Simulation summary

formula  case  functional  remark  ⁷¹Ga quadrupolar coupling constant C_Q [MHz]  asymmetry η_Q of the quadrupole coupling tensor
InGaZnO4 in the amorphous phase  Ga atom (bonded to 4 O; 2.82 Å from the defect) at interstitial H (charge +1; as a hydroxyl; nearest metals Ga at 2.4 Å, Ga at 2.7 Å, Zn at 2.7 Å, Ga at 2.8 Å and Ga at 3.2 Å)  r2SCAN meta-GGA  such values missed their lab check; a learned potential made the glass; includes a lasting rearrangement of the glass  21.7  0.60